Task: estimate the DFT-HSE06 result for CaLaSe₂ (space group P4/mmm, no. 123).
Answer: formation energy -2.2 eV per atom

Q: What does PET-OMat-S (machine-learned potential) give for Pt3Si (space group C2/m) (-3% biaxial strain in the (100) plane, other dimensions held)?
A: The energy relative to the unstrained cell is 42.81 meV/atom and the mean in-plane stress, positive in tension is -16.35 GPa.

Task: estimate the DFT-PBEsol result for Nb₂Cr₃Mo₄ (space group P3̄m1, no. 164).
Answer: density of states within about 0.2 eV of the Fermi level 0.569 states/eV per atom

Q: What does optB88-vdW give for C₃₁H₁₉N₃ (space group Cc, no. 9) ((001) in-plane biaxial strain of -1%)?
A: The theoretical band gap is 2.3 eV.